Calculated properties

When the reaction of adsorbed cyclo[C(CHCH$_3$)CHCHCHCH] with adsorbed O to adsorbed cyclo[C(CHCH$_2$)CHCHCHCH] and OH on Ru(10$\bar{1}$1) is calculated with optB88-vdW//rev-vdW-DF2 (remark: the same calculation in rev-vdW-DF2 missed its lab check), the transition-state energy relative to the separately adsorbed reactants is 1.28 eV.
We ran r²SCAN+rVV10//rev-vdW-DF2 on the reaction Mo(CH2CHCH2)Cp(CO)2* + O* → MoCp(CO)2* + CH2CH(CH2)O* on Mo(321) (remark: the same calculation in rev-vdW-DF2 missed its lab check; the barrier may be far too high, as the path may not begin at the reactant's lowest pose; only an estimate, as no saddle converged) and found that its transition-state energy relative to the separately adsorbed reactants is 3.30 eV.
We ran optB88-vdW//rev-vdW-DF2 on MeC(NMe)2* + H$_2$O$_2$* → MeC(NMe)(NHMe)* + OOH* on Rh(111) (HMe-amd: N,N'-dimethylacetamidine, Me-amd: N,N'-dimethylacetamidinate) (remark: the same calculation in rev-vdW-DF2 missed its lab check; further bonds break past the saddle; the top lies below the separated reactants or products) and found that its transition-state energy relative to the separately adsorbed reactants is -0.03 eV.
We ran r²SCAN+rVV10//rev-vdW-DF2 on the reaction CH2CH2CCCHCHC* + O* → CHCH2CCCHCHC* + OH* on Ir(211) (remark: the same calculation in rev-vdW-DF2 missed its lab check) and found that its transition-state energy relative to the separately adsorbed reactants is 1.53 eV.